Task: estimate the DFT-PBEsol result for a Nb_Ti center in Ti2CSn MAX phase (space group P63/mmc) (under +1.6% of biaxial strain in the (0001) plane (on the ordered crystal's own axes), 1 in 16) (remark: doubtful).
Answer: substitution energy E_sub 0.48 eV

Task: estimate the BLYP result for K substituting for Cs in CsAgF3 (space group I4/mcm) (1 in 6) (remark: doubtful: it includes the strain energy of another functional's geometry).
Answer: substitution energy E_sub 0.22 eV

Q: What does PET-OMAD-S (machine-learned potential) give for an In_Sb center (site 2 of 2) in PtBiSb (space group R3) (1 in 8)?
A: The substitution energy E_sub is 0.47 eV.

Q: What does DFT-r2SCAN give for Sb substituting for Si (site 1 of 3) in GeSi9 (space group I-4) (1 in 27)?
A: The substitution energy E_sub is 1.11 eV.

Task: estimate the DFT-PBEsol result for a Zn_Sn center in Nb6SnPb (space group Pm-3) (1 in 4).
Answer: substitution energy E_sub 1.25 eV

Task: estimate the SCAN result for a Zn_Al center in MgInAlO4 (space group Imma) (1 in 4) (remark: doubtful: it includes the strain energy of another functional's geometry).
Answer: substitution energy E_sub 5.99 eV

Q: What does DFT-PBEsol give for a Si_Al center (site 2 of 4) in InAl4As4Sb (space group Imm2) (1 in 12) (remark: doubtful: it includes the strain energy of another functional's geometry)?
A: The substitution energy E_sub is 1.58 eV.

Q: What does MACE-MPA-0 (machine-learned potential) give for a S_N center in Zr2CN (space group R-3m) (1 in 7)?
A: The substitution energy E_sub is 1.11 eV.